Calculated properties

When Gd₃NiAlO₇ (P6₃, no. 173) is calculated with DFT-r2SCAN (remark: the magnetic order is undecided), the magnetic moment per atom is 0.00 μ_B/atom.

When YHf2Ta6N10 (Pm) is calculated with DFT-PBEsol, the ρ is 12.61 g/cm3, the energy relative to the most stable decomposition products is 105 meV atom⁻¹ and the DOS at the Fermi level is 0.17 per eV per atom.

When Cs₂MgAlGe₂ (P-4m2, no. 115) is calculated with DFT-r2SCAN, the magnetic moment per atom is 0.00 μ_B/atom.

We ran DFT-r2SCAN on BiCdSbO₆ (P312, no. 149) and found that its ionisation energy of a hydrogen-like donor is 26.97 meV, its orbit radius of a donor electron in the hydrogenic model is 22.6 Å and its static relative permittivity ε_r screening a point charge is 11.8.

We ran DFT-r2SCAN on a Ti₆AlSnO(012) slab (Pmn2₁, no. 31) and found that its E_surf is 1.93 J/m^2.

When Zn₃BeTe₄ (P3m1, no. 156) is calculated with HSE06 with spin-orbit coupling, the ΔE_g (smallest vertical gap minus band gap, HSE06 with SOC) is 0.00 eV and the HSE06 band gap reduction due to spin-orbit coupling is 0.33 eV.

When a η-Ta₂N₃(100) slab is calculated with DFT-r2SCAN, the E_surf is 1.77 J/m^2.

We ran r2SCAN+rVV10 on ordered AlGe₀.₅Si₀.₅S₃ (Cc, no. 9) and found that its volume is 23.2 A^3/atom.

When CaRh2Si2 (I4/mmm) (elements: metals) is calculated with DFT-r2SCAN, the lowest energy change on exchanging the positions of two dissimilar atoms is 3.60 eV.

We ran r2SCAN+rVV10 on HfGeSe (P4/nmm) and found that its area-averaged γ of the equilibrium crystal shape (ECS) is 0.89 J/m^2, its percentage of total facet area from the dominant form in the equilibrium morphology is 52 %, its equilibrium morphology flatness is 2.49, its elongation of the equilibrium crystal habit is 1, its sphericity of the equilibrium crystal shape is 0.80 and its nanoparticle formation energy (size 5 nm) is -0.931 eV per atom.

We ran r2SCANh on Rb3GdMgHfO6 (P-6c2) and found that its volume is 15.5 A^3/atom.

We ran DFT-r2SCAN on CoGeO₄ (I4₁md, no. 109) and found that its volume is 8.9 A^3/atom.